monoclinic HfO2 (space group P21/c), interstitial H next to interstitial H, charge +1, spin 1/2, about C1 symmetry, nucleus: Hf with 7 O at 2.03 to 2.28 Å, 3.55 Å from the atom with the most spin; r2SCAN on HSE06 geometries (remark: hardly checked against measurements for such a metal; this charge is never the stable one; the orbital term is left out, and may be large; the isotropic part lacks core polarization); A$_{iso}$(¹⁷⁷Hf) 8.97 MHz; ¹⁷⁷Hf anisotropic hyperfine parameter b (A∥ = a + 2b) -0.38 MHz